formula & system & functional & remark & energetically favored charge state with the Fermi level at the top of the valence band of amorphous ZrO$_2$ [e] & thermodynamically stable charge state for E$_F$ at the a-ZrO$_2$ CBM [e] \\
\hline
O_i point defect near the interface of a-ZrO$_2$ on a-Al$_2$O$_3$ & z = 5.5 Å into a-Al$_2$O$_3$ (z = 0 at interface 1), bonding neighbors: q = 0, 2 Al + 1 O, and q = -2, 4 Al & HISS & one site in one model; shallow levels aren't counted; includes a wider rearrangement of the stack & 0.00 & -2 \\